Computed values

Formula	Space group	System	Functional	Result
Ba2O5Y2	C2/m, No. 12	Mn interstitial	r2SCAN	excess volume of the cell with one added Mn atom over the pristine cell 62.0 Å^3; change in total magnetic moment of the cell on adding one Mn atom 3 Bohr magnetons
LiInS2	Pna21	-	an optimally tuned hybrid (PBE-based)	tuned fraction of short-range exact exchange 31.3 %; ⟨r²⟩ − ⟨r⟩² of the Wannier function used for tuning 2.12 Å²
GaS4Sc5	I4/m, No. 87	-	r2SCAN	magnetization M 0.00 μB/atom
B2BaO8Si2	Pnma, No. 62	-	r2SCAN	K0 76 GPa